Calculations on Tl₃Ce₂BiS₆ (space group C2/m, monoclinic) with r2SCAN+rVV10 yield an absolute local spin moment on Ce including SOC of 0.97 Bohr magnetons. With r2SCAN, we obtain for CaMn4Sn6 (space group I-42m) an absolute local spin moment on Mn including SOC of 3.35 Bohr magnetons. With r2SCAN, we obtain for Sr₂EuPtO₆ (space group P2₁/c, monoclinic) an absolute local spin moment on Eu including SOC of 5.86 Bohr magnetons, an absolute local spin moment on Pt including SOC of 0.24 Bohr magnetons and a net μ_spin (SOC) of 5.21 μB per formula unit. Calculations on LaGdCu2O2Te2 (space group P4mm) with r2SCAN yield an absolute local spin moment on Gd including SOC of 6.84 Bohr magnetons. Calculations on TlUOsO₆ (space group Imma, orthorhombic) with r2SCAN yield an absolute local spin moment on Os including SOC of 0.95 Bohr magnetons. With r2SCAN+rVV10, we obtain for Na3Sc3USe8 (space group R-3m) an absolute local spin moment on U including SOC of 1.83 Bohr magnetons. With r2SCAN, we obtain for EuBi2S4 (space group Pnma) an absolute local spin moment on Eu including SOC of 6.70 Bohr magnetons and a net μ_spin (SOC) of 6.82 μB per formula unit. With r2SCAN, we obtain for Na₅AmTaP₄ (space group Cc, monoclinic) an absolute local spin moment on Am including SOC of 6.16 Bohr magnetons and a net μ_spin (SOC) of 6.85 μB per formula unit. Calculations on FeRu₃Ir₄ (space group C2/m, monoclinic) with r2SCAN yield an absolute local spin moment on Fe including SOC of 3.13 Bohr magnetons. Calculations on ScTiPt2 (space group Pmma) with r2SCAN yield an absolute local spin moment on Ti including SOC of 0.31 Bohr magnetons. Calculations on CrSbO₄ (chromium antimonate) (space group I4₁md, tetragonal) with r2SCAN+U yield an absolute local spin moment on Cr including SOC of 2.41 Bohr magnetons. With r2SCAN, we obtain for Ta₂MnAl₃ (space group R-3m, rhombohedral) an absolute local spin moment on Mn including SOC of 2.90 Bohr magnetons. With r2SCAN, we obtain for Ti₈CoAu₃ (space group P4/mmm, tetragonal) an absolute local spin moment on Co including SOC of 1.24 Bohr magnetons. With r2SCAN+U, we obtain for SrBi4Fe4TiO15 (space group Cm) an absolute local spin moment on Fe including SOC of 3.77 Bohr magnetons. With r2SCAN, we obtain for BaCo₄Sn₁₂ (space group Im-3, cubic) an absolute local spin moment on Co including SOC of 0.91 Bohr magnetons. Calculations on RbLiCrTe₃ (space group P2₁/m, monoclinic) with r2SCAN+rVV10 yield an absolute local spin moment on Cr including SOC of 3.07 Bohr magnetons, an absolute local spin moment on Te including SOC of 0.14 Bohr magnetons and a net μ_spin (SOC) of 2.59 μB per formula unit.